single Ru atom on suspended graphene with a hexavacancy (one C6 ring missing) whose 6 rim atoms are each saturated with one H; RPBE on r2SCAN+rVV10 geometries (remark: the same calculation in r2SCAN+rVV10 missed its lab check; a lower path may be missing; an electronic state is unsure); energy relative to the free atom (at the transition state for passing through) -0.34 eV; energy relative to an adatom on the pristine sheet (at the transition state for passing through) 0.58 eV
single Ti adatom on suspended graphene with one C vacancy, biaxially stretched by 4%; HSE06+rVV10 on r2SCAN+rVV10 geometries (remark: the same calculation in r2SCAN+rVV10 missed its lab check; the saddle is unconfirmed); energy relative to the free atom (at the transition state for passing through) -6.04 eV; energy relative to an adatom on the pristine sheet (at the transition state for passing through) -4.19 eV